First-principles data

* Sn3Ge6C [R3m]: DFT (PBEsol) mean atomic volume 23.9 Å³/atom
* Mo2W2STe7 [P3m1]: r²SCAN+rVV10 formation energy -0.27 eV atom⁻¹
* CrFe5Al2 [I4/mmm], +2.4% uniaxial strain along [001], other dimensions held: PET-OMat-S (machine-learned potential) strain energy Es 4.370 meV/atom, uniaxial stress σ (positive in tension) 4.857 GPa
* Li2MgZnN2 [R3m]: hybrid DFT (HSE06) electron effective mass m* 0.23 m0